According to DFT-PBEsol, Ta3NbNi8 (P3m1) (+4.5% shear strain between [0001] and [1-100]) has a calculated band-gap energy of 0.00 eV. At the DFT-r2SCAN level, In$_6$NP$_3$Sb$_2$ (P3m1) (-1.6% uniaxial strain along [1-100]) shows a calculated band-gap energy of 0.00 eV.